Calculated properties

DFT (r2SCAN) predicts that In(Sn) in wurtzite-stannite Ag2HgS4Sn (site fraction 1/4) has a substitution energy of 0.05 eV.

GW (G₀W₀@PBE) gives monoclinic ordered Ga0.6Al0.4As (space group Cm, #8) a calculated largest E_g near the Fermi energy of 1.649 eV and a calculated E_gap (HOMO-LUMO) of 1.649 eV. In the lab, Ga0.6Al0.4As (alloy, F-43m) shows a band gap of 1.92 eV (film, 296 K, band-edge photoluminescence peak energy, composition by AES).

DFT (r2SCAN) gives monoclinic Se3Te3TiZr2 (space group Cm, #8) a near-Fermi-level density of states (DOS, window half-width ≈ 0.4 eV) of 0.255 states/eV per atom.

SevenNet-0+D3(BJ) (machine-learned potential) gives the (100) surface plane of tetragonal FH3K4 (space group I4/mmm, #139) (d_slab = 8.2 Å) a surface energy per unit area of 0.24 J/m2.

DFT (r2SCAN) gives a sheet of ZrBrCl a conduction band minimum below the vacuum level of 4.00 eV.

AM05 predicts that the (110) surface of Pd7SnP2 (space group Fmmm) (4.0 Å film) (remark: doubtful) has a near-Fermi-level density of states (DOS, window half-width ≈ 0.2 eV) of 0.471 states/eV per atom.

DFT (r2SCAN) predicts that Si(Sn) (site 3 of 3) in monoclinic ordered Sn0.1875Ge0.8125 (space group Cm, #8) (site fraction 1/6) has a substitution energy of -0.04 eV.

HISS+SOC gives the (010) surface plane of triclinic Mg2Pb2Se3Te (space group P1, #1) (d_slab = 10.4 Å) (remark: doubtful: the cell's symmetry or starting geometry may have kept it from a lower structure) a calculated energy band gap of 1.23 eV.